Computed values

Within ωB97M-V/SMD//B3LYP-D4, the third transition state in the aqueous oxidation of the Ge-Ge bond of Ge(OH)3-GeH3 (a cluster model of germanium) by peracetic acid with HF (3 further explicit waters, etchant at 1 mol/L, its parts already together, multistep oxidation; at this point: Ge-O forms) is found to have a Wiberg bond order between the central Ge and the leaving Ge of 0.90, an IAO atomic charge at the Ge centre of 1.33 e, a partial charge on the leaving germanium from intrinsic atomic orbital analysis of 0.33 e and a WBI of the forming Ge–O bond of 0.13. Within r²SCAN, Fe diffusing by the vacancy mechanism in HfC (hafnium monocarbide) (space group Fm-3m, no. 225) (C-site substitutional–vacancy pair, vacancy also on the C site) is found to have a m_Fe, lowest-energy state of 2.35 μB, a relaxation volume Ω_rel of the lowest-energy state of 12.2 Å^3, a d_min(Fe-Hf) in the lowest-energy configuration of 2.45 Å and a d_min(Fe-C) in the lowest-energy configuration of 3.19 Å. an O-vacancy defect near the GeO2/Ge(001) interface, structure 2 (1.5 Å into the Ge from interface 1, total charge 0, reaction: Ge-Ge + H2O → Ge-OH + H-Ge) was studied in r²SCAN+rVV10 (remark: one path at one site in one model; not checked against measurements), where its activation energy of the forward reaction equals 2.12 eV. Within LC-ωPBE-D3(BJ)/SMD//B3LYP-D4, the aqueous cleavage of the V-O bond of VO(OH)2-OVO(OH)2 (a cluster model of V2O5) by F⁻ (3 further explicit waters, etchant at 1 mol/L, an alternative to the lowest path found, a path on which the metal first binds the new group) (remark: this method missed its lab check; a structure keeps a stray imaginary mode; the metal has fewer neighbors than in many solids, so may react far more easily than its film; the metal may hold too few waters; ωB97M-V's barriers on metals are below measured ones; forms with a further bridge, which can be much lower, were left out) is found to have an overall free-energy barrier ΔG‡ (25 °C, largest climb from the reactants or any earlier minimum) of 44.8 kJ/mol. Within HSE06, the (La_Al–Zn_Al) defect complex in α-aluminium oxide (space group R-3c, no. 167) (charge 0, spin 1/2, about C1 symmetry, nucleus: Zn with 4 O at 1.88 to 2.06 Å, part of the defect, 2.43 Å from the atom with the most spin) (remark: the isotropic part lacks core polarization) is found to have an isotropic hyperfine coupling constant of ⁶⁷Zn of -10.2 MHz and a ⁶⁷Zn anisotropic hyperfine constant b (A∥ = a + 2b) of -0.91 MHz. Within r²SCAN, an O atom (bonded to 3 In; 3.24 Å from the defect) at an O vacancy holding two H (charge +2; as one H on metal and a hydroxyl; the missing O was bonded to 2 In and 1 Ga; nearest metals In at 2.0 Å, In at 2.1 Å, Ga at 2.8 Å, Ga at 3.0 Å and Ga at 3.4 Å) in amorphous InGaZnO_x (In/Ga/Zn molar ratio 3/2/1) (remark: not checked against measurements; a learned potential made the glass; without the cell's charged background, about 0.2 eV higher per unit of positive charge; with the core hole its sign may differ) is found to have an initial-state O 1s core-level shift (CLS) from the mean O binding energy in the defect-free film of 0.04 eV and an initial-state ΔBE(O 1s) vs. the same atom without the defect of 0.16 eV. Within r²SCAN ΔSCF on r²SCAN+rVV10 geometries, a Mo atom (bonded to O and 4 Cl, and to O of the surface) of intact adsorbed MoOCl4 on Mo(110) slab with a p(2×1) array of O adatoms in threefold-coordinated hollows (½ monolayer) (surface concentration Γ = 0.89 nm⁻²) (remark: its lab check passed, but had no case like this; partly dissociated, with a bond stretched by over 18%; at best metastable, as a reacted form is lower; about the mean of a spin-split line; less sure for a transition metal in a compound) is found to have an EB(Mo 3d5/2) (EF = 0, calibrated to one experimental line) of 228.76 eV, a Mo 3d5/2 BE shift from the substrate signal of 0.87 eV, an initial-state term of ΔEB(Mo 3d5/2) relative to the substrate line of 1.11 eV and a final-state contribution to the Mo 3d5/2 core-level shift relative to the substrate peak of -0.24 eV. an H interstitial near the HfO2/GaAs(110) interface (1.7 Å into the amorphous HfO2 from interface 2, the lower (110) face of GaAs against HfO2, bonded to 1 O at charge +1, bonded to 1 Ga + 1 Hf at charge -1) was studied in HSE06 (remark: one site in one model; the H stays a proton, with its electrons on the stack's own atoms), where its total spin magnetic moment (q = 0) equals 1 μB, its d(H–O), shortest bond of the H atom, q = 0 equals 0.995 Å, its q_IAO(H), charge state 0 equals 0.38 e and its Hirshfeld spin moment of the Ga atom carrying the most spin, charge state 0 equals 0.34 μB. the reaction in which H2O2 in water oxidizes the silicon–germanium bond of the SiGe model cluster Si(OH)3-Ge(GeH3)3 (3 additional explicit waters, etchant concentration 1 mol L⁻¹, via a stepwise oxidation mechanism, not the lowest route located) was studied in LC-ωPBE-D3(BJ)/SMD//B3LYP-D4 (remark: this method missed its lab check; ωB97M-V's barriers for Ge and SiGe are far above those from measured etch rates), where its overall free-energy barrier ΔG‡ (25 °C, largest climb from the reactants or any earlier minimum) equals 128.3 kJ/mol. H2* → 2 H* on aluminum/cobalt-terminated CoAl(110) precovered with 7.7 chlorine atoms per square nanometre (0.91 nm² of surface per periodic cell) was studied in rev-vdW-DF2 (remark: not checked against measurements; it may split as it lands), where its reaction energy relative to isolated adsorbed species, without coadsorbate interactions equals -0.92 eV. An ordered monolayer of the phosphonic acid C8H19O3P (R-PO(OH)2 → RPO3H* + H*, R = octyl, H* on a surface anion) on bare tetragonal SrTiO3(001), SrO-ended (3.3 molecules/nm², 1 per cell) was studied in r²SCAN+rVV10 on rev-vdW-DF2 geometries (remark: this kind of calculation missed its lab check; such changes were mostly too negative), where its WF shift vs. uncoated substrate (flat-band vacuum-level step) equals 2.09 eV. Within r²SCAN on PBEsol geometries, Os randomly substituted for Si in OsSi (osmium monosilicide) (space group Pm-3m, no. 221) (12% Si-site defects, equivalent to 6.1 in every 100 lattice sites, spins initialized ferromagnetically) (remark: this functional tends to overestimate metals' moments; relaxed without spin) is found to have a mean absolute value of the on-site magnetic moments mi of 0.01 μB and a highest absolute value of the atom-resolved magnetic moments mi of 1.20 μB.